Computed values

ThCr2Ge2 in I4/mmm; GGA-PBEsol; largest local moment 2.32 μB; saturation magnetization 0.00 T; Fermi-level spin polarization magnitude 0.00 %; energy of the lowest non-ferromagnetic order relative to the ferromagnetic state -168 meV per magnetic atom
Mg3 Mo1 N4 in P-62m, hexagonal; r²SCAN (remark: the magnetic order is undecided); largest local moment 0.08 μB; saturation magnetization 0.01 T; Fermi-level spin polarization magnitude 73 %
Y5B in P63/mmc; r²SCAN (remark: the magnetic order is undecided); largest local moment 0.48 μB; saturation magnetization 0.06 T; Fermi-level spin polarization magnitude 9 %; energy of the lowest non-ferromagnetic order relative to the ferromagnetic state -24 meV per magnetic atom
Co1 Ge2 Ni2 in P21/m, monoclinic; r²SCAN (remark: the magnetic order is undecided); largest local moment 1.39 μB; saturation magnetization 0.00 T; Fermi-level spin polarization magnitude 0.00 %; energy of the lowest non-ferromagnetic order relative to the ferromagnetic state -25 meV per magnetic atom
Co2 Ge1 Ta1 in I4/mmm, tetragonal; r²SCAN; largest local moment 1.15 μB; saturation magnetization 0.00 T; Fermi-level spin polarization magnitude 0.00 %; energy of the lowest non-ferromagnetic order relative to the ferromagnetic state -8 meV per magnetic atom
La2 Ni17 in P6/mmm, hexagonal; r²SCAN; largest local moment 0.85 μB; saturation magnetization 0.40 T; Fermi-level spin polarization magnitude 70 %; energy of the lowest non-ferromagnetic order relative to the ferromagnetic state 18 meV per magnetic atom
Bi1 Cu1 Ni2 O6 in Ibca, orthorhombic; r2SCAN+U+rVV10; largest local moment 1.61 μB; saturation magnetization 0.21 T; Fermi-level spin polarization magnitude 100 %; energy of the lowest non-ferromagnetic order relative to the ferromagnetic state -29 meV per magnetic atom
Ag1 Ca2 Ni1 in Pnma, orthorhombic; r²SCAN (remark: the magnetic order is undecided); largest local moment 0.20 μB; saturation magnetization 0.03 T; Fermi-level spin polarization magnitude 15 %; energy of the lowest non-ferromagnetic order relative to the ferromagnetic state 1 meV per magnetic atom
Ba2 Nb2 O5 in P4/nmm, tetragonal; r²SCAN; largest local moment 0.31 μB; saturation magnetization 0.00 T; Fermi-level spin polarization magnitude 0.00 %; energy of the lowest non-ferromagnetic order relative to the ferromagnetic state -6 meV per magnetic atom
ordered FeGa1.5Al2.5 in P4/nmm, tetragonal; r²SCAN; largest local moment 1.04 μB; saturation magnetization 0.00 T; Fermi-level spin polarization magnitude 0.00 %; energy of the lowest non-ferromagnetic order relative to the ferromagnetic state -16 meV per magnetic atom
Ge1 Nb1 O1 in Amm2, orthorhombic; r²SCAN (remark: the magnetic order is undecided); largest local moment 0.09 μB; saturation magnetization 0.00 T; Fermi-level spin polarization magnitude 2 %
Nb1 Sc1 Se4 in P1, triclinic; r2SCAN+rVV10 (remark: the magnetic order is undecided); largest local moment 0.55 μB; saturation magnetization 0.03 T; Fermi-level spin polarization magnitude 10 %
Ca8 La4 N18 Ni3 Ti6 in I4/mmm, tetragonal; r²SCAN (remark: the magnetic order is undecided); largest local moment 0.68 μB; saturation magnetization 0.05 T; Fermi-level spin polarization magnitude 80 %; energy of the lowest non-ferromagnetic order relative to the ferromagnetic state 1 meV per magnetic atom
Br2 Cl2 Re1 in Cmmm, orthorhombic; r2SCAN+rVV10; largest local moment 0.89 μB; saturation magnetization 0.00 T
Mn5 Sc2 in P1, triclinic; r²SCAN; largest local moment 3.82 μB; saturation magnetization 0.00 T; Fermi-level spin polarization magnitude 0.00 %; energy of the lowest non-ferromagnetic order relative to the ferromagnetic state -198 meV per magnetic atom
Ba2CuCoN2 in P21/c; r²SCAN (remark: the magnetic order is undecided); largest local moment 1.48 μB; saturation magnetization 0.00 T; Fermi-level spin polarization magnitude 0.00 %